Calculated properties

2H-aluminum nitride, oxygen–scandium complex (O_N–Sc_Al), charge +1, atom: N with 3 Al at 1.87 to 1.88 Å and 1 Sc at 2.02 Å, 2.0 Å from the defect
functional: DFT (r2SCAN)
net Bader charge on N in the ground state: -2.23 e
Bader charge difference Δq of N (defective minus pristine crystal): 0.17 e

HfO2(001) (monoclinic, aminated, 3.8 bridging NH2 + 3.8 bridging OH per nm²), N atom (in C8H25HfN4; bonded to H, 2 C and Hf; donating an H bond to O) of reacted Hf(NMe2)4 (turned into C8H25HfN4 (with H from the slab, on N and O)), coverage 0.95 per nm²
functional: r2SCAN on r2SCAN+rVV10 geometries
remark: the surface is metastable, as it has a lower form; other products may be lower
N Bader charge (ground state): -1.24 e
N Bader charge (core-hole state, incl. hole charge): -1.24 e
increase in the adsorbate's Bader electron population with the core hole (an overestimate of the charge transfer): 0.13